Computed values

Q: What does LAK with a full core hole on r2SCAN geometries give for an O atom (neighbours Ga at 1.84 Å (which has 4 O), In at 2.12 Å (5 O), In at 2.21 Å (6 O); 2.47 Å from the defect) at an O vacancy (charge 0; the missing O was bonded to 2 In and 2 Ga; nearest metals Ga at 1.7 Å, Ga at 1.8 Å, In at 2.0 Å, In at 2.4 Å and In at 3.5 Å) in amorphous In-Ga-Zn oxide (In:Ga:Zn = 3:2:1) (remark: such values missed their lab check; a learned potential made the glass; includes a lasting rearrangement of the glass)?
A: The O K-edge XAS onset shift vs. the same atom in the defect-free structure is -0.28 eV and the E_centroid(with defect) − E_centroid(without defect) for the same atom's O K-edge absorption is -0.32 eV.

Task: estimate the LAK with a full core hole on r2SCAN geometries result for an O atom (neighbours Ga at 1.90 Å (which has 3 O), In at 2.10 Å (6 O), In at 2.17 Å (6 O); 2.13 Å from the defect) at an O vacancy (charge 0; the missing O was bonded to 1 In and 2 Ga; nearest metals Ga at 1.5 Å, Ga at 1.7 Å, In at 2.3 Å, In at 3.5 Å and In at 3.6 Å) in amorphous In-Ga oxide (In:Ga = 1:1) (remark: such values missed their lab check; a learned potential made the glass).
Answer: O K-edge XAS onset shift vs. the same atom in the defect-free structure -1.05 eV and E_centroid(with defect) − E_centroid(without defect) for the same atom's O K-edge absorption -0.21 eV

Task: estimate the r2SCAN with a full core hole result for an O atom (neighbours Ga at 1.90 Å (which has 4 O), Ga at 1.98 Å (4 O), Ga at 2.01 Å (4 O); 1.87 Å from the defect) at an O vacancy (charge +2; the missing O was bonded to 3 Ga; nearest metals Ga at 1.8 Å, Ga at 1.9 Å, Ga at 3.3 Å, Ga at 3.5 Å and Ga at 3.6 Å) in amorphous In-Ga oxide (In:Ga = 1:5) (remark: such values missed their lab check; a learned potential made the glass; includes a lasting rearrangement of the glass).
Answer: O K-edge XAS onset shift vs. the same atom in the defect-free structure 0.49 eV and E_centroid(with defect) − E_centroid(without defect) for the same atom's O K-edge absorption -0.26 eV

Q: What does LAK with a full core hole on r2SCAN geometries give for an O atom (of a hydroxyl; neighbours In at 2.18 Å (which has 5 O), In at 2.26 Å (5 O), In at 2.28 Å (5 O); H at 0.999 Å; 1.0 Å from the defect) at interstitial H (charge +1; as a hydroxyl; nearest metals In at 2.5 Å, In at 2.5 Å, Zn at 2.6 Å, In at 2.7 Å and In at 2.7 Å) in amorphous InGaZnO4 of low density (4.75 g/cm³) (remark: such values missed their lab check; a learned potential made the glass)?
A: The O K-edge XAS onset shift vs. the same atom in the defect-free structure is 2.09 eV and the E_centroid(with defect) − E_centroid(without defect) for the same atom's O K-edge absorption is 1.24 eV.

Task: estimate the LAK with a full core hole on r2SCAN geometries result for an O atom (of a hydroxyl; neighbours Zn at 1.89 Å (which has 4 O), Zn at 1.94 Å (4 O), Zn at 2.05 Å (4 O); H at 1.060 Å; 1.06 Å from the defect) at interstitial H (charge +1; as a hydroxyl; nearest metals Zn at 2.4 Å, Zn at 2.4 Å, Zn at 2.5 Å, Zn at 2.6 Å and In at 2.6 Å) in amorphous InZnO_x (In/Zn = 1/2) (remark: such values missed their lab check; a learned potential made the glass).
Answer: O K-edge XAS onset shift vs. the same atom in the defect-free structure 1.39 eV and E_centroid(with defect) − E_centroid(without defect) for the same atom's O K-edge absorption 1.20 eV

Task: estimate the LAK with a full core hole on r2SCAN geometries result for an O atom (neighbours Ga at 1.83 Å (which has 4 O), Ga at 1.86 Å (4 O), Ga at 1.94 Å (3 O); 3.0 Å from the defect) at an O vacancy (charge 0; the missing O was bonded to 1 In and 2 Ga; nearest metals Ga at 1.6 Å, Ga at 1.7 Å, In at 2.2 Å, In at 3.3 Å and Ga at 3.5 Å) in amorphous In-Ga oxide (In:Ga = 1:2) (remark: such values missed their lab check; a learned potential made the glass).
Answer: O K-edge XAS onset shift vs. the same atom in the defect-free structure -0.50 eV and E_centroid(with defect) − E_centroid(without defect) for the same atom's O K-edge absorption -0.04 eV

Task: estimate the LAK with a full core hole on r2SCAN geometries result for an O atom (neighbours Ga at 1.87 Å (which has 4 O), Ga at 1.88 Å (4 O), In at 2.15 Å (5 O); 1.97 Å from the defect) at an O vacancy (charge 0; the missing O was bonded to 3 In and 1 Ga; nearest metals In at 1.7 Å, In at 2.0 Å, Ga at 2.2 Å, In at 2.7 Å and Ga at 3.3 Å) in amorphous InGaO_x (In/Ga = 2/1) (remark: such values missed their lab check; a learned potential made the glass; includes a lasting rearrangement of the glass).
Answer: O K-edge XAS onset shift vs. the same atom in the defect-free structure 0.43 eV and E_centroid(with defect) − E_centroid(without defect) for the same atom's O K-edge absorption 0.05 eV

Task: estimate the r2SCAN with a full core hole result for an O atom (neighbours Ga at 1.89 Å (which has 4 O), Ga at 1.92 Å (4 O), Ga at 1.94 Å (4 O); 2.19 Å from the defect) at an O vacancy (charge +2; the missing O was bonded to 3 Ga; nearest metals Ga at 1.7 Å, Ga at 1.9 Å, Ga at 2.5 Å, Ga at 3.3 Å and Zn at 3.3 Å) in amorphous GaZnO_x (Ga/Zn = 2/1) (remark: such values missed their lab check; a learned potential made the glass; includes a lasting rearrangement of the glass).
Answer: O K-edge XAS onset shift vs. the same atom in the defect-free structure 0.45 eV and E_centroid(with defect) − E_centroid(without defect) for the same atom's O K-edge absorption -0.33 eV

Q: What does r2SCAN with a full core hole give for a hydroxyl's O at interstitial H (charge +1) in amorphous GaZnO_x (Ga/Zn = 1/5) (remark: such values missed their lab check; a learned potential made the glass; some sites include a lasting rearrangement of the glass)?
A: The O K-edge XANES onset energy shift with respect to the same atom in the defect-free host, 28-site average is 1.69 eV, the edge-onset shift ΔE in the O K-edge absorption spectrum versus the same atom in the defect-free host, lowest of 28 sites is 1.00 eV, the change in onset energy of an atom's O K-edge absorption on introducing the defect, highest of 28 sites is 2.12 eV, the 1σ spread in the O K-edge onset shift across 28 sites is 0.28 eV, the E_onset(defect) − E_onset(defect-free) for the O K edge of the same atom, averaged over the 5 sites bound to 1 Ga and 2 Zn is 1.57 eV and the O K-edge XAS onset shift versus the same atom in the defect-free cell, averaged over 19 sites with 3 Zn neighbours is 1.72 eV.

Task: estimate the r2SCAN with a full core hole result for an O atom (neighbours Zn at 2.04 Å (which has 4 O), In at 2.17 Å (5 O), In at 2.18 Å (5 O), In at 2.50 Å (5 O); 2.21 Å from the defect) at an O vacancy (charge +2; the missing O was bonded to 3 In and 1 Zn; nearest metals Zn at 2.1 Å, In at 2.4 Å, In at 2.5 Å, In at 3.0 Å and Zn at 3.7 Å) in amorphous InZnO_x (In/Zn = 2/1) (remark: such values missed their lab check; a learned potential made the glass; includes a lasting rearrangement of the glass).
Answer: O K-edge XAS onset shift vs. the same atom in the defect-free structure -0.01 eV and E_centroid(with defect) − E_centroid(without defect) for the same atom's O K-edge absorption -0.13 eV

Task: estimate the LAK with a full core hole on r2SCAN geometries result for an O atom (neighbours Ga at 1.83 Å (which has 5 O), Zn at 1.92 Å (4 O), Zn at 1.93 Å (3 O); 2.93 Å from the defect) at an O vacancy (charge 0; the missing O was bonded to 1 Ga and 3 Zn; nearest metals Zn at 1.4 Å, Zn at 1.8 Å, Zn at 1.8 Å, Ga at 3.2 Å and Zn at 3.2 Å) in amorphous Ga-Zn oxide (Ga:Zn = 1:2) (remark: such values missed their lab check; a learned potential made the glass; includes a lasting rearrangement of the glass).
Answer: O K-edge XAS onset shift vs. the same atom in the defect-free structure 0.41 eV and E_centroid(with defect) − E_centroid(without defect) for the same atom's O K-edge absorption 0.03 eV